Computed values

crystal  space group  functional  result
triclinic C16H14INS  P-1, triclinic  r2SCAN+rVV10  C 2p orbital occupancy per atom 2.8; carbon 2p band centre (filled states only, valence band top at zero) -5.43 eV; H 1s orbital occupancy per atom 0.7; hydrogen 1s band centre (filled states only, valence band top at zero) -6.33 eV; N 2p orbital occupancy per atom 2.8; nitrogen 2p band centre (filled states only, valence band top at zero) -6.42 eV
tetragonal Sr2Pt4GaAs3  P-4m2, tetragonal  r2SCAN  As 4s orbital occupancy per atom 1.7; occupied As 4s band center relative to the Fermi level -11.84 eV; As 4p orbital occupancy per atom 3.7; occupied As 4p band center relative to the Fermi level -4.38 eV
NiBi3  Im-3  r2SCAN+rVV10  Ni 3d orbital occupancy per atom 8.9; occupied Ni 3d band center relative to the Fermi level -2.17 eV; Bi 6s orbital occupancy per atom 1.9; occupied Bi 6s band center relative to the Fermi level -11.05 eV; Bi 6p orbital occupancy per atom 3.2; occupied Bi 6p band center relative to the Fermi level -2.97 eV
monoclinic Pd8Sn2P  C2/m, monoclinic  r2SCAN  Pd 4d orbital occupancy per atom 9.3; occupied Pd 4d band center relative to the Fermi level -3.06 eV; Sn 5s orbital occupancy per atom 1.3; occupied Sn 5s band center relative to the Fermi level -8.19 eV; Sn 5p orbital occupancy per atom 2.6; occupied Sn 5p band center relative to the Fermi level -3.98 eV